With rev-vdW-DF2, we obtain for Mo–H bond scission of MoH* to Mo* + H* over Mo(111) (remark: this method missed its lab check) an activation energy from the adsorbed reactant of 0.23 eV.